Simulation summary

crystal; space group; case; method; remark; result
Al3CoTi2; P4mm; at 7.5 GPa; WC; -; density of states within about 0.2 eV of the Fermi level 0.754 states/eV per atom
HfSSnTe3; Pm; [010], [100] shear strain component = +3%; optB86b-vdW; doubtful; density of states within about 0.2 eV of the Fermi level 0.224 states/eV per atom
CNNbTi; P4/mmm; -; PBE+rVV10L; -; "density of states within about 0.2 eV of the Fermi level 0.395 states/eV per atom; mean Fermi velocity 6.982 10⁵ m/s"
TiPtSi2; Pmn21; on the lattice of HfPtSi2; DFT-PBEsol; -; density of states within about 0.2 eV of the Fermi level 0.458 states/eV per atom
WFeCo3Cu3; P-4m2; -; DFT-PBEsol; -; "density of states within about 0.2 eV of the Fermi level 0.957 states/eV per atom; spin polarisation near the Fermi level -39.10 %; largest spin moment on one atom 2.785 μB"
Ag3AuCu2Sn2; Amm2; (001) plane strained biaxially by -1.5%; DFT-PBE; -; "density of states within about 0.2 eV of the Fermi level 0.262 states/eV per atom; mean in-plane stress, positive in tension -1.086 GPa"
Ge2HfTi; Amm2; -; DFT-r2SCAN; -; "density of states within about 0.2 eV of the Fermi level 0.373 states/eV per atom; mean Fermi velocity 4.519 10⁵ m/s"
Ru5TiW4; P4/mmm; -; DFT-PBEsol; -; density of states within about 0.2 eV of the Fermi level 0.846 states/eV per atom
Co2IrTi; P4/mmm; -; DFT-r2SCAN; -; "density of states within about 0.2 eV of the Fermi level 0.947 states/eV per atom; mean Fermi velocity 3.243 10⁵ m/s"
B2 CoAl; Pm-3m; +1% biaxial strain in the (110) plane; DFT-r2SCAN; -; "density of states within about 0.2 eV of the Fermi level 0.371 states/eV per atom; mean Fermi velocity 3.167 10⁵ m/s; energy relative to the unstrained cell 3.042 meV/atom; mean in-plane stress, positive in tension 4.241 GPa"
CdCuO6Sn2; R3; at 10 GPa; DFT-PBEsol; -; "density of states within about 0.2 eV of the Fermi level 0.320 states/eV per atom; spin polarisation near the Fermi level -99.79 %; largest spin moment on one atom 0.630 μB"
CoCu; P-6m2; -0.8% biaxial strain in the (11-20) plane; DFT-r2SCAN; -; "density of states within about 0.2 eV of the Fermi level 0.589 states/eV per atom; mean Fermi velocity 4.883 10⁵ m/s; spin polarisation near the Fermi level -54.10 %; largest spin moment on one atom 1.927 μB"
HfVN2; P-6m2; -; DFT-r2SCAN; -; "density of states within about 0.2 eV of the Fermi level 0.665 states/eV per atom; mean Fermi velocity 3.601 10⁵ m/s"
MoN (molybdenum mononitride); P63/mmc; +2% (0001) biaxial strain, out-of-plane dimension fixed; PW91; -; density of states within about 0.2 eV of the Fermi level 0.395 states/eV per atom
AgAlCu2; F-43m; -; DFT-PBEsol; -; "density of states within about 0.2 eV of the Fermi level 0.265 states/eV per atom; mean Fermi velocity 12.35 10⁵ m/s; elastic constant C11 137.8 GPa; elastic constant C12 138.8 GPa; elastic constant C44 80.83 GPa"
Ag3CuNi2Sn2; Pm; +1% [001] uniaxial strain; DFT-PBEsol; doubtful: the average over energy may be far from the value at the Fermi level itself, and can even change the other way; density of states within about 0.2 eV of the Fermi level 0.436 states/eV per atom